First-principles data

compound; symmetry; theory; result; measured
Pt4AlTe4Br3; #164; r2SCAN+rVV10; "D_calc 7.08 g/cm^3; cohesive energy of the solid 4.13 eV atom⁻¹; electronic density of states at the Fermi level N(E_F) 0.436 per eV per atom"; -
Li3B13N13; #6; r2SCAN+rVV10; "D_calc 2.22 g/cm^3; decomposition energy ΔE_d (compound minus competing phases) 21 meV per atom; electronic density of states at the Fermi level N(E_F) 0.04 per eV per atom"; -
LaIr3B; R3m; r2SCAN meta-GGA; "D_calc 15.25 g/cm^3; decomposition energy ΔE_d (compound minus competing phases) 13 meV per atom; cohesive energy of the solid 6.98 eV atom⁻¹; electronic density of states at the Fermi level N(E_F) 0.50 per eV per atom"; -
Ru2TaIn; #225; r2SCAN+rVV10; "D_calc 13.15 g/cm^3; decomposition energy ΔE_d (compound minus competing phases) -95 meV per atom; cohesive energy of the solid 6.49 eV atom⁻¹"; -
SiS2; P42/nmc; r2SCAN+rVV10; "D_calc 2.45 g/cm^3; decomposition energy ΔE_d (compound minus competing phases) 56 meV per atom; cohesive energy of the solid 4.35 eV atom⁻¹"; "SiS2 (Ibam): cohesive energy 4.21 eV per atom (heats of formation); SiS2 (orthorhombic, Ibam): density 2.02 g/cm³"
zinc-blende GeSi; F-43m; r2SCAN meta-GGA; "D_calc 3.92 g/cm^3; decomposition energy ΔE_d (compound minus competing phases) 13 meV per atom; cohesive energy of the solid 4.26 eV atom⁻¹"; -
C-type dysprosium oxide; -; r2SCAN meta-GGA; "D_calc 8.33 g/cm^3; decomposition energy ΔE_d (compound minus competing phases) -614 meV per atom"; density 8.1 g/cm³ (X-ray density)
strontium aluminate; #4; r2SCAN+rVV10; "D_calc 3.60 g/cm^3; decomposition energy ΔE_d (compound minus competing phases) -1 meV per atom; cohesive energy of the solid 6.33 eV atom⁻¹"; -